Calculations on Mn4CaO8 (space group C2/m, monoclinic) with r²SCAN+U (remark: the magnetic order is undecided) yield a magnetic moment of 1.1 μ_B/atom. Calculations on CdMgScY (space group F-43m, cubic) with r2SCAN yield a maximum magnetic moment on an individual atom of 0.11 Bohr magnetons, a saturation magnetization of 0.03 T, a Fermi-level spin polarization magnitude of 22 % and an E(lowest non-FM order) − E(FM) of 1 meV per magnetic atom. Calculations on GaPt2Sc (space group Fm-3m, cubic) with PBE yield a mass density of 12.71 g/cc, a formation energy ΔE_cp relative to the most competing phases of 35 meV atom⁻¹, an atomisation energy per atom of 5.40 eV per atom and a DOS(E_F) of 0.45 per eV per atom. With r2SCAN, we obtain for EuYbBe2Si2 (space group P-3m1) a maximum magnetic moment on an individual atom of 6.78 Bohr magnetons, a saturation magnetization of 0.74 T, a Fermi-level spin polarization magnitude of 93 % and an E(lowest non-FM order) − E(FM) of 49 meV per magnetic atom. With r²SCAN+U, we obtain for Cr5Na3O8 (space group P6_3/mmc, hexagonal) (remark: the magnetic order is undecided) a magnetic moment of 0.0 μ_B/atom. Calculations on BiPtCe (space group P6_3mc, hexagonal) with r2SCAN yield a maximum magnetic moment on an individual atom of 1.00 Bohr magnetons and a Fermi-level spin polarization magnitude of 0.0 %. Calculations on CuOsSc2 (space group Fm-3m, cubic) with r2SCAN yield a bulk modulus B_0 of 136 GPa. With r2SCAN, we obtain for Ba4In2O5Cl4 (space group P4/mmm) a mean atomic volume of 21 A^3/atom. Calculations on calcium copper titanium oxide (CaCu3Ti4O12) (space group Im-3, cubic) with r2SCAN yield a mass density of 5.06 g/cc, a formation energy ΔE_cp relative to the most competing phases of 8 meV atom⁻¹ and an atomisation energy per atom of 5.91 eV per atom. With r²SCAN+rVV10, we obtain for Lu3ZnP3S (space group R3m) a mass density of 7.20 g/cc, a formation energy ΔE_cp relative to the most competing phases of 7 meV atom⁻¹ and an atomisation energy per atom of 5.24 eV per atom. With r2SCAN, we obtain for Cr3BaS3 (space group P6_3/m, hexagonal) a mean atomic volume of 20 A^3/atom. With r2SCAN, we obtain for MgIr2O6 (space group C2/m) a mass density of 8.40 g/cc and an atomisation energy per atom of 4.90 eV per atom. With r²SCAN+rVV10, we obtain for NbTe2I2 (space group C2/m) a magnetic moment of 0.0 μ_B/atom. Calculations on RbF·H2O (space group Cmce, orthorhombic) with r²SCAN+rVV10 yield a magnetic moment of 0.0 μ_B/atom. With r²SCAN+D4, we obtain for S2Cl4O3 (space group P3m1, trigonal) a mean atomic volume of 24 A^3/atom. Calculations on GaCoLu2O6 (space group P2_1/c, monoclinic) with r²SCAN+U yield a magnetic moment of 0.0 μ_B/atom.